DFT results

orthorhombic scandium aluminum silicide (Sc<sub>3</sub>AlSi<sub>2</sub>) (Cmcm), (010) surface plane by r2SCAN → WF 3.0 eV
cubic intermetallic OsAl (100) (Pm-3m) by PBEsol → WF 4.1 eV
rhombohedral intermetallic Mn<sub>6</sub>Fe<sub>7</sub> (10-11) (R-3m) by r2SCAN → WF 4.0 eV
Ca3LaIn4 (R-3m), (11-20) surface by r2SCAN+rVV10 → WF 3.2 eV
Zr5Sn3Si (P63/mcm), (11-20) surface by r2SCAN+rVV10 → WF 4.1 eV
Cu2Ag3 (P4/nmm), (105) surface by r2SCAN → WF 4.5 eV
Co2FeAl (Fm-3m), (110) surface by r2SCAN → WF 4.8 eV
CrSi2-type HfSn<sub>2</sub> (0001) by r2SCAN → WF 4.0 eV